{"formula": "orthorhombic Ru7CoAl8", "sg": "Cmmm", "case": "neutral point defect Co_Ru (site 1 of 4), calculated in a cell of 32 atoms", "xc": "HISS", "N(E) within ~0.4 eV of E_F [states/eV per atom]": 0.420}
{"formula": "tetragonal Y5Si3", "sg": "I4/mcm", "case": "neutral point defect Va_Si (10-fold site), calculated in a cell of 32 atoms", "xc": "r2SCAN", "N(E) within ~0.4 eV of E_F [states/eV per atom]": 1.016}